DFT (r2SCAN) predicts that a sheet of WSeTe (remark: doubtful) has a valence band maximum below the vacuum level of 4.73 eV. Measurements on Mn3O4 (I41/amd) find a = 5.76, c = 9.46 Å (hausmannite) and a density of 4.856 g/cm³ (hausmannite). DFT (PBEsol) predicts that alpha-manganese(II,III) oxide (remark: not the ground state) has a lattice parameter a of 5.755 Å, a c-axis length of 9.360 Å, a density ρ of 4.903 g cm⁻³, a ⟨dNN⟩ of 1.942 Å, a d_min(O–first shell) of 1.931 Å and a d_max from O to its first coordination shell of 2.003 Å.